First-principles data

Cu6SnO8 (Fm-3m), neutral Cu vacancy, 30-atom cell | HSE06 hybrid DFT | density of states within about 0.4 eV of the Fermi level 0.311 states/eV per atom
IrO2, (100) film, about 9 Å thick | DFT-LDA | work function 6.53 eV
GaTaO4 (C2/m), (001)-oriented surface, 19.1 Å film | HSE06 hybrid DFT | surface energy 0.43 J/m2
W2Mo2SSe7 (P3m1), neutral V_Mo (next to 6 Se), 36-atom cell, from the pure elements | MACE-MPA-0+D3(BJ) (machine-learned potential) | defect formation energy 3.75 eV